Computed values

According to HSE06, substitutional O on the Se site in Hg$_2$P$_2$Se$_6$ (C2/c) (8f site at (0.21, 0.11, 0.16)) (remark: further charges may be stable) has an ε(+2/0) − E$_v$ of 0.05 eV and an E$_c$ − ε(+2/0) of 1.84 eV.
According to HSE06, interstitial H in CaCuN (P42/mmc) has an ε(+1/-1) − E$_v$ of 1.12 eV and an E$_c$ − ε(+1/-1) of 0.26 eV.
According to HSE06, interstitial H in Ga2SbP (I-42d) has an ε(+1/-1) − E$_v$ of 0.86 eV and an E$_c$ − ε(+1/-1) of 0.73 eV.
At the r2SCAN with HSE06 band edges level, Zn on W's site in Sr2ZnWO6 (P21/c) (remark: further charges may be stable; The perfect crystal gains by a distortion that a defect or a carrier set off in another calculation, so it is probably unstable at 0 K, and these numbers are for the undistorted form) shows an ε(-2/-3) − E$_v$ of 2.35 eV, an E$_c$ − ε(-2/-3) of 2.23 eV, an ε(-3/-4) − E$_v$ of 2.61 eV and an E$_c$ − ε(-3/-4) of 1.98 eV.
At the HSE06 level, the Hf–H complex (Hf$_{\mathrm{Y}}$–H$_{\mathrm{i}}$) in C-type yttrium(III) oxide (remark: at or just beyond a band edge in HSE06) shows an ε(-1/-2) − E$_v$ of 5.80 eV and an E$_c$ − ε(-1/-2) of -0.14 eV.
According to r2SCAN with HSE06 band edges, substitutional O on the Se site in wurtzite beryllium selenide (P6$_3$mc) has an ε(0/-2) − E$_v$ of 3.24 eV and an E$_c$ − ε(0/-2) of 0.88 eV.
According to r2SCAN with HSE06 band edges, Sc vacancy in ScIn(BO3)2 (R-3) has an ε(-2/-3) − E$_v$ of 2.69 eV and an E$_c$ − ε(-2/-3) of 3.28 eV.
At the r2SCAN+rVV10 with HSE06 band edges level, a vacant Se site in ZnTmCsSe$_3$ (Cmcm) (8f site at (0, 0.38, 0.56)) (remark: further charges may be stable; 4f levels left out) shows an ε(+2/+1) − E$_v$ of 1.07 eV, an E$_c$ − ε(+2/+1) of 2.00 eV, an ε(+1/0) − E$_v$ of 1.19 eV and an E$_c$ − ε(+1/0) of 1.88 eV.